AuGe$_{4}$P$_{2}$ (C2/m) / DFT-PBEsol / N(E) within ~0.2 eV of E$_{F}$: 0.286 states/eV per atom
CdYCu$_{4}$ (F$\bar{4}$3m) / DFT-PBEsol / N(E) within ~0.2 eV of E$_{F}$: 0.452 states/eV per atom / shear modulus (VRH average): 53.97 GPa / E$_{VRH}$: 140.3 GPa / elastic modulus C$_{11}$: 175.5 GPa / elastic modulus C$_{12}$: 87.81 GPa / elastic modulus C$_{44}$: 62.01 GPa
rock-salt TaC (Fm-3m), -0.8% uniaxial strain along [110] / DFT (LDA) / N(E) within ~0.2 eV of E$_{F}$: 0.312 states/eV per atom / average Fermi velocity: 9.562 10⁵ m/s
TaHg3 (P-6m2), on the lattice of TaAu3 / DFT (r2SCAN) / N(E) within ~0.2 eV of E$_{F}$: 0.468 states/eV per atom / average Fermi velocity: 5.437 10⁵ m/s / shear modulus (VRH average): 56.50 GPa / E$_{VRH}$: 156.2 GPa / elastic modulus C$_{11}$: 292.1 GPa / elastic modulus C$_{12}$: 201.6 GPa
Ti$_{6}$O (P$\bar{3}$1m) / hybrid DFT (HSE06) / N(E) within ~0.2 eV of E$_{F}$: 0.451 states/eV per atom
Ti$_{5}$Mo$_{4}$ (P$\bar{3}$m1) / hybrid DFT (HSE06) / N(E) within ~0.2 eV of E$_{F}$: 0.779 states/eV per atom
Ti$_{3}$In$_{2}$ (R$\bar{3}$m) / DFT-PBEsol / N(E) within ~0.2 eV of E$_{F}$: 0.977 states/eV per atom / spin polarization near E$_{F}$: -28.32 % / largest local magnetic moment (spin contribution): 0.561 Bohr magnetons
HfIrFeB$_{2}$ (I$\bar{4}$m2) / DFT-PBEsol / N(E) within ~0.2 eV of E$_{F}$: 0.603 states/eV per atom
CuInSn (C2/m), keeping the AuInSn lattice / DFT (LDA) / N(E) within ~0.2 eV of E$_{F}$: 0.475 states/eV per atom
Ta$_{6}$Te$_{3}$S (Amm2), at 4 GPa / vdW-DF (remark: doubtful) / N(E) within ~0.2 eV of E$_{F}$: 0.604 states/eV per atom
PbFe$_{2}$Cl$_{6}$ (P$\bar{3}$1m) / DFT-PBEsol / N(E) within ~0.2 eV of E$_{F}$: 1.047 states/eV per atom / spin polarization near E$_{F}$: -100 % / largest local magnetic moment (spin contribution): 3.469 Bohr magnetons
Ca$_{5}$PdAg$_{4}$ (P4/mmm), uniaxial strain ε = +1% along [100] / hybrid DFT (HSE06) / N(E) within ~0.2 eV of E$_{F}$: 0.465 states/eV per atom / strain-induced change in total energy: 0.399 meV/atom / uniaxial stress σ (positive in tension): 0.478 GPa